[r2SCAN shifted to the HSE06 gap] strontium gallate (SrGa₂O₄) [P2₁/c, #14]: lowest photon energy with direct absorption coefficient α_dir ≥ 1 μm⁻¹ = 4.64 eV, theoretical absorption edge offset above Eg = 0.11 eV, lowest photon energy with direct absorption coefficient α_dir ≥ 10 μm⁻¹ = 5.48 eV, α at 589 nm (direct transitions only) = 0.00 per μm, ideal PCE at 0.5 μm absorber thickness (direct transitions only) = 0.0 %
[r2SCAN+rVV10 shifted to the HSE06 gap] C₁₇H₁₃ClO₂ [P2₁, #4]: lowest photon energy with direct absorption coefficient α_dir ≥ 1 μm⁻¹ = 4.25 eV, theoretical absorption edge offset above Eg = 0.05 eV, lowest photon energy with direct absorption coefficient α_dir ≥ 10 μm⁻¹ = 4.26 eV, α at 589 nm (direct transitions only) = 0.00 per μm, ideal PCE at 0.5 μm absorber thickness (direct transitions only) = 0.0 %
[r2SCAN+rVV10 shifted to the HSE06 gap] C₁₂H₉BrN₂O [P-1, #2]: lowest photon energy with direct absorption coefficient α_dir ≥ 1 μm⁻¹ = 3.56 eV, theoretical absorption edge offset above Eg = 0.03 eV, lowest photon energy with direct absorption coefficient α_dir ≥ 10 μm⁻¹ = 3.66 eV, α at 589 nm (direct transitions only) = 0.00 per μm, ideal PCE at 0.5 μm absorber thickness (direct transitions only) = 1.0 %
[r2SCAN+rVV10 shifted to the HSE06 gap] C₅H₇NO₃ [Fdd2, #43]: lowest photon energy with direct absorption coefficient α_dir ≥ 1 μm⁻¹ = 5.11 eV, theoretical absorption edge offset above Eg = 0.03 eV, lowest photon energy with direct absorption coefficient α_dir ≥ 10 μm⁻¹ = 5.11 eV, α at 589 nm (direct transitions only) = 0.00 per μm, ideal PCE at 0.5 μm absorber thickness (direct transitions only) = 0.0 %
[r2SCAN+rVV10 shifted to the HSE06 gap] AgSrBr₂Cl [P2₁/m, #11]: lowest photon energy with direct absorption coefficient α_dir ≥ 1 μm⁻¹ = 3.74 eV, theoretical absorption edge offset above Eg = 0.19 eV, lowest photon energy with direct absorption coefficient α_dir ≥ 10 μm⁻¹ = 5.18 eV, α at 589 nm (direct transitions only) = 0.00 per μm, ideal PCE at 0.5 μm absorber thickness (direct transitions only) = 0.5 %
[r2SCAN+U shifted to the HSE06 gap] Mo₂CaO₄ [Cmcm, #63]: lowest photon energy with direct absorption coefficient α_dir ≥ 1 μm⁻¹ = 3.06 eV, theoretical absorption edge offset above Eg = 0.20 eV, lowest photon energy with direct absorption coefficient α_dir ≥ 10 μm⁻¹ = 3.65 eV, α at 589 nm (direct transitions only) = 0.00 per μm, ideal PCE at 0.5 μm absorber thickness (direct transitions only) = 4.1 %
[r2SCAN+rVV10 shifted to the HSE06 gap] RaSbO₂At [Cmcm, #63]: lowest photon energy with direct absorption coefficient α_dir ≥ 1 μm⁻¹ = 3.73 eV, theoretical absorption edge offset above Eg = 0.43 eV, lowest photon energy with direct absorption coefficient α_dir ≥ 10 μm⁻¹ = 4.70 eV, α at 589 nm (direct transitions only) = 0.00 per μm, ideal PCE at 0.5 μm absorber thickness (direct transitions only) = 0.7 %
[r2SCAN+U shifted to the HSE06 gap] V₃Ba₂O₉ [P2₁, #4]: lowest photon energy with direct absorption coefficient α_dir ≥ 1 μm⁻¹ = 4.44 eV, theoretical absorption edge offset above Eg = 1.18 eV, lowest photon energy with direct absorption coefficient α_dir ≥ 10 μm⁻¹ = 4.86 eV, α at 589 nm (direct transitions only) = 0.00 per μm, ideal PCE at 0.5 μm absorber thickness (direct transitions only) = 0.2 %
[r2SCAN shifted to the HSE06 gap] strontium aluminum fluoride (SrAlF₅) [P2₁2₁2₁, #19]: lowest photon energy with direct absorption coefficient α_dir ≥ 1 μm⁻¹ = 10.03 eV, theoretical absorption edge offset above Eg = 0.21 eV, lowest photon energy with direct absorption coefficient α_dir ≥ 10 μm⁻¹ = 10.88 eV, α at 589 nm (direct transitions only) = 0.00 per μm, ideal PCE at 0.5 μm absorber thickness (direct transitions only) = 0.0 %
[r2SCAN+U+rVV10 shifted to the HSE06 gap] ZnFe2Cl8 [C2/m]: lowest photon energy with direct absorption coefficient α_dir ≥ 1 μm⁻¹ = 3.56 eV, theoretical absorption edge offset above Eg = 0.15 eV, lowest photon energy with direct absorption coefficient α_dir ≥ 10 μm⁻¹ = 3.67 eV, α at 589 nm (direct transitions only) = 0.00 per μm, ideal PCE at 0.5 μm absorber thickness (direct transitions only) = 1.0 %
[r2SCAN shifted to the HSE06 gap] NbO₅As [P4/n, #85]: lowest photon energy with direct absorption coefficient α_dir ≥ 1 μm⁻¹ = 5.33 eV, theoretical absorption edge offset above Eg = 0.49 eV, lowest photon energy with direct absorption coefficient α_dir ≥ 10 μm⁻¹ = 5.73 eV, α at 589 nm (direct transitions only) = 0.00 per μm, ideal PCE at 0.5 μm absorber thickness (direct transitions only) = 0.0 %
[r2SCAN+rVV10 shifted to the HSE06 gap] C3H5N3O4S [P-1]: lowest photon energy with direct absorption coefficient α_dir ≥ 1 μm⁻¹ = 6.10 eV, theoretical absorption edge offset above Eg = 0.04 eV, lowest photon energy with direct absorption coefficient α_dir ≥ 10 μm⁻¹ = 6.18 eV, α at 589 nm (direct transitions only) = 0.00 per μm, ideal PCE at 0.5 μm absorber thickness (direct transitions only) = 0.0 %